Formula & Space group & Case & expt. & Theory & Remark & Result \\
\hline
SnNi$_{3}$Sc$_{4}$ & C2/m, no. 12 & - & - & DFT (r2SCAN) & doubtful: the k-mesh, or the interpolation on it, may be too coarse & lattice constant a 7.982 Å; lattice constant b 4.601 Å; lattice constant c 7.981 Å \\
TiZnBaSe$_{4}$ & - & film with its surfaces parallel to the (100) planes, about 12 Å thick (on the ordered crystal's own axes) & - & DFT-PBEsol & - & lattice constant a 5.972 Å; lattice constant b 8.145 Å; mean distance to the nearest neighbour 2.529 Å; height between the outermost atoms 10.79 Å \\
Fr$_{5}$HF$_{4}$ & I4/m, no. 87 & - & - & hybrid DFT (HSE06) & - & lattice constant a 9.905 Å; lattice constant c 6.267 Å; density 6.439 g/cm³; mean distance to the nearest neighbour 3.098 Å; shortest distance between two atoms 3.089 Å \\
ZnCaO$_{2}$ & Pnma, no. 62 & lutetium atom occupying a calcium lattice site, 1 in 8 & - & DFT (r2SCAN) & - & lattice constant a 5.588 Å; lattice constant b 3.190 Å; lattice constant c 10.71 Å; mean distance from the doped site to its 7 nearest neighbours 2.335 Å; change in volume per atom 0.418 % \\
HfZrTaS6 & P3m1 & - & - & r²SCAN+rVV10 & - & lattice constant a 3.558 Å; lattice constant c 17.65 Å \\
InAlTe3 & Cc & Zn substituting for Al, 1 in 6 & - & DFT (r2SCAN) & - & lattice constant a 7.506 Å; lattice constant b 13.12 Å; lattice constant c 7.336 Å; mean distance from the doped site to its 4 nearest neighbours 2.657 Å; change in volume per atom -1.084 % \\
Sb$_{2}$AsS$_{2}$ & C2/m, no. 12 & cobalt atom occupying an arsenic lattice site, 1 in 6 & - & r²SCAN+rVV10 & - & lattice constant a 10.89 Å; lattice constant b 3.970 Å; lattice constant c 12.32 Å; mean distance from the doped site to its 3 nearest neighbours 2.355 Å; change in volume per atom -2.619 % \\
beta-Cr2N & P-31m & - & a = 4.759 Å (hexagonal) & DFT (r2SCAN) & - & lattice constant a 4.743 Å; lattice constant c 4.376 Å \\
Co2Pd3Ni & P3m1 & - & - & DFT (r2SCAN) & - & lattice constant a 2.654 Å; lattice constant c 12.79 Å; density 10.55 g/cm³; mean distance to the nearest neighbour 2.528 Å; shortest distance between two atoms 2.419 Å \\
ZnCd$_{5}$Te$_{6}$ & Pm, no. 6 & - & - & DFT (r2SCAN) & - & lattice constant a 7.941 Å; lattice constant b 4.582 Å; lattice constant c 11.24 Å \\
Bi$_{2}$SrO$_{4}$ & C2/m, no. 12 & yttrium atom occupying a strontium lattice site, 1 in 4 & - & r²SCAN+D3(BJ) & - & lattice constant a 19.14 Å; lattice constant b 4.258 Å; lattice constant c 6.283 Å; mean distance from the doped site to its 7 nearest neighbours 2.378 Å; change in volume per atom 0.750 % \\
TaS$_{2}$ & R$\bar{3}$m, no. 166 & copper atom occupying a tantalum lattice site, 1 in 8 & - & rVV10 & - & lattice constant a 3.446 Å; lattice constant c 35.59 Å; mean distance from the doped site to its 6 nearest neighbours 2.499 Å; change in volume per atom 0.719 % \\
Pt$_{2}$Ru$_{5}$ & Immm, no. 71 & - & - & DFT (r2SCAN) & - & lattice constant a 2.697 Å; lattice constant b 3.810 Å; lattice constant c 19.12 Å; density 15.14 g/cm³; mean distance to the nearest neighbour 2.642 Å; shortest distance between two atoms 2.606 Å \\
Cu$_{2}$NiCo$_{4}$ & R3m, no. 160 & iridium atom occupying a cobalt lattice site (next to 6 Co, 3 Cu and 3 Ni), 25% Ir & - & DFT (r2SCAN) & - & lattice constant a 2.557 Å; lattice constant c 43.48 Å; mean distance from the doped site to its 12 nearest neighbours 2.593 Å; change in volume per atom 7.062 % \\
Cr3Ir & Pm-3n & Sn substituting for Ir, 25% Sn & - & DFT (r2SCAN) & - & lattice constant a 4.657 Å; mean distance from the doped site to its 12 nearest neighbours 2.685 Å; change in volume per atom 3.015 % \\
RhRuMgSi & F$\bar{4}$3m, no. 216 & - & - & DFT (r2SCAN) & - & lattice constant a 5.941 Å \\